{"formula": "YInAl2N4", "sg": "Cm", "case": "on the lattice of YInGa2N4", "xc": "PBE", "hole mass (harmonic mean over directions) [m_e]": 0.525}
{"formula": "sodium manganese dioxide", "sg": "P-1", "case": "+1% uniaxial strain along [001], other dimensions held", "xc": "r2SCAN", "remark": "doubtful: it includes the strain energy of another functional's geometry", "energy relative to the unstrained cell [meV/atom]": 2.987}
{"formula": "PbSnS2", "sg": "Cm", "xc": "rev-vdW-DF2", "volume [Å³/atom]": 26}
{"formula": "MgIn2HfO6", "sg": "P-3m1", "case": "+0.75% uniaxial strain along [11-20]", "xc": "PBEsol", "remark": "doubtful", "hole mass (harmonic mean over directions) [m_e]": 1.455}
{"formula": "ordered In0.75Al0.25Sb0.5As0.5", "sg": "C2", "xc": "PBEsol", "volume [Å³/atom]": 30}
{"formula": "ZnSnO3", "sg": "R32", "case": "-2% biaxial strain in the (0001) plane", "xc": "MACE-MPA-0 (machine-learned potential)", "volume [Å³/atom]": 12}
{"formula": "yttria", "sg": "R-3c", "xc": "PBE", "lowest optical phonon at the zone centre (negative if imaginary) [cm⁻¹]": 143.5, "mean electronic relative permittivity": 4.140, "long-wavelength refractive index (mean over directions)": 2.035, "birefringence (extraordinary less ordinary index)": -0.058, "observed": "Y2O3 (Ia-3): electronic permittivity = 3.72 (square of refractive index), refractive index = 1.92 (mean index)"}
{"formula": "ordered AlP0.5As0.5", "sg": "P3m1", "xc": "HSE06+D3(BJ)", "calculated smallest direct gap [eV]": 2.724}
{"formula": "KFeSe2", "sg": "C2/c", "case": "+2% biaxial strain in the (001) plane", "xc": "r²SCAN+rVV10", "magnetic moment [μB/atom]": 0.0}
{"formula": "InAu2Sb3", "sg": "P3m1", "xc": "PET-OMat-S (machine-learned potential)", "remark": "without LO-TO splitting", "highest zone-center phonon [cm-1]": 159}
{"formula": "ordered MgSn0.5Si0.5O3", "sg": "R3", "xc": "rigid-ion Morse (force field)", "volume [Å³/atom]": 10}
{"formula": "WTiC", "sg": "Pna21", "xc": "PBE", "volume [Å³/atom]": 13}